Computed values

| crystal | symmetry | case | method | remark | result |
|---|---|---|---|---|---|
| MgCuInTe₃ | Cm | - | N12 | - | electron effective mass 0.08 mₑ |
| SnSi4 | I-4m2 | - | DFT (r2SCAN) | - | unit-cell parameter a 3.996 Å; c-axis lattice parameter 28.44 Å; calculated density 3.380 g/cm3; nearest-neighbor distance averaged over all atoms 2.420 Å; d_min(Sn–first shell) 2.554 Å; longest Sn–neighbour distance in the first coordination sphere 2.554 Å |
| Ir₄Rh₄Zn₄MgAl₃ | P4̄2m | - | hybrid DFT (HSE06) | doubtful | average DOS within approximately ±0.4 eV of the Fermi level 0.245 states/eV per atom |
| CuInSn₂O₆ | R3 | -1.5% uniaxial strain along [0001] | MVS | - | average DOS within approximately ±0.2 eV of the Fermi level 0.729 states/eV per atom |